First-principles data

Formula  Symmetry  System  Method  Remark  Result
VMo3Te4S4  Pm  -  r2SCAN+rVV10+SOC  doubtful: it includes the strain energy of another functional's geometry  energy of mixing from VMo3Te8 and VMo3S8 in the Pm structure -17.31 meV/atom
CeZrO2S2  R3m  neutral vacant S site (Va_S) (next to 3 Ce), 24 atoms/cell  PBE+D3(BJ)  -  mean outward shift of the defect site's first shell of neighbours 0.042 Å; largest shift of a host atom 0.047 Å